{"compound": "tantalum digermanide", "space_group": "Pnma", "system": "in the MoGe2 lattice", "method": "PW91", "calculated bandgap energy [eV]": 0.00, "experimental value": "unstrained TaGe2 (C40, P6222): band gap = 0 eV (a metal, no gap)"}